Crystal & Symmetry & Case & Functional & Remark & Result \\
\hline
orthorhombic Si₃ZrO₈ & Cmmm, #65 & - & PW91 & doubtful: it includes the strain energy of another functional's geometry & E_f -2.17 eV atom⁻¹ \\
SrMnCoAs2 & I-4m2 & -0.8% biaxial strain in the (001) plane & RPBE & doubtful & density of states within about 0.2 eV of the Fermi energy 0.703 states/eV per atom; spin polarization around the Fermi energy -29.47 %; highest spin moment of any atom 2.117 μB \\
orthorhombic Mn₃Co₂IrGe₆ & Cmmm, #65 & - & AM05 & doubtful: it includes the strain energy of another functional's geometry & E_f -0.20 eV atom⁻¹ \\
rhombohedral NiCu₃ & R3̄m, #166 & -0.5% biaxial strain in the (0001) plane & PBE & doubtful & (0001) out-of-plane strain 0.334 % \\
cubic potassium orthostannate & P4̄3m, #215 & - & PBEsol & - & incompressibility 33 GPa \\
WSSe & - & sheet & HSE06@PBE & - & calculated direct band gap 2.410 eV \\
27R-SiC & R3m & +4.5% uniaxial strain along [0001] & PBEsol & - & average strain perpendicular to the loading direction -0.341 % \\
trigonal CaGaGeH & P3m1, #156 & +2% biaxial strain in the (0001) plane & PBEsol & - & E_strained − E_unstrained 7.013 meV per atom; mean in-plane stress σ∥ (positive = tensile) 3.219 GPa \\
trigonal WMoS₃Se & P3m1, #156 & -3% biaxial strain in the (0001) plane & PBE+D3(BJ) & - & E_strained − E_unstrained 30.15 meV per atom; mean in-plane stress σ∥ (positive = tensile) -9.289 GPa \\
orthorhombic Cu₃VSe₂S₂ & Cmm2, #35 & -2.4% biaxial strain in the (010) plane & PBE & - & average electron effective mass 1.47 m_0 \\
orthorhombic Ba₂MnIr₄Ge₄ & Cmcm, #63 & - & PBE & - & magnetic moment per atom 0.00 μB per atom \\
rhombohedral In₃GaO₆ & R3, #146 & +1.5% biaxial strain in the (0001) plane & HSE06@PBE & - & calculated energy gap 2.78 eV \\
cubic SiSn & F4̄3m, #216 & +2% uniaxial strain along [111] & GFN1-xTB (tight binding) & - & volume per atom 27.7 Å^3/atom \\
rhombohedral TiTa & R3̄m, #166 & - & EAM (force field) & - & relative total energy (P6̄m2 phase taken as zero) 2.87 meV per atom \\
monoclinic Hg₄SbB₃O₁₀ & Cm, #8 & - & PBE & - & mean radius of the first coordination shell around the mercury site 2.608 Å \\
Al4TiC4 & P-3m1 & - & SevenNet-0 (machine-learned potential) & - & volume per atom 11.3 Å^3/atom \\
D019 Ti₃Ga & - & +1.5% biaxial strain in the (0001) plane & PBEsol & - & lowest Γ-point phonon frequency excluding acoustic modes (imaginary reported as negative) 130.2 1/cm \\
trigonal ScAlGaN₃ & P3m1, #156 & - & PBE & - & E_f -1.17 eV atom⁻¹ \\
orthorhombic HfNbO₄ & Pmmn, #59 & at 8 GPa & BLYP & doubtful & density of states within about 0.4 eV of the Fermi energy 0.531 states/eV per atom \\
monoclinic Ca₄IBr₇ & Cm, #8 & - & PET-OMAD-S (machine-learned potential) & - & volume per atom 32.8 Å^3/atom \\
trigonal InGa₃TeSe₃ & P3m1, #156 & +1.5% biaxial strain in the (0001) plane & PBE+D3(BJ) & - & E_strained − E_unstrained 3.236 meV per atom; mean in-plane stress σ∥ (positive = tensile) 1.300 GPa \\
triclinic Li₂BiPF₁₂ & P1̄, #2 & - & PBEsol & - & incompressibility 22 GPa \\
trigonal InAlN₂ & P3m1, #156 & +2.4% shear strain between [1-100] and [0001] & PET-MAD-S 1.6 (machine-learned potential) & - & E_strained − E_unstrained 1.418 meV per atom; shear component of the stress tensor 1.523 GPa \\
HfZrSiN3 & P3m1 & - & r²SCAN & - & E_f -1.18 eV atom⁻¹ \\
hexagonal NbCrSe₂ & P6̄m2, #187 & -2% biaxial strain in the (10-10) plane & MACE-MPA-0 (machine-learned potential) & not the ground state & E_strained − E_unstrained 12.01 meV per atom; mean in-plane stress σ∥ (positive = tensile) -4.412 GPa \\
trigonal Mg₄As₂O₉ & P3̄, #147 & at 8 GPa & HSE03 & - & calculated direct band gap 3.087 eV \\
Al4P3As & Pm & - & PBEsol & - & E_f -0.53 eV atom⁻¹ \\
monoclinic ZrSi₂N₄ & Pm, #6 & - & GFN1-xTB (tight binding) & doubtful & average electron effective mass 3.00 m_0 \\
rhombohedral NiAgCu₂ & R3m, #160 & -1% uniaxial strain along [0001] & PBE & - & average strain perpendicular to the loading direction 0.284 % \\
tetragonal SnSi₄C₅ & I4̄m2, #119 & -1.5% biaxial strain in the (001) plane & PBE & - & volume per atom 11.3 Å^3/atom \\
trigonal Pb₂ZnSTe₂ & P3m1, #156 & - & MACE-MPA-0+D3(BJ) (machine-learned potential) & - & E_f -0.25 eV atom⁻¹ \\
Ru2PtNiAl4 & P4/mmm & - & revPBE & doubtful: it includes the strain energy of another functional's geometry & E_f -0.76 eV atom⁻¹ \\